DFT results

According to r2SCAN meta-GGA, ordered SnGe1.5Si0.5C (space group Pm, no. 6) has a mean Ge NN distance of 2.100 Å and a mean Sn NN distance of 2.445 Å.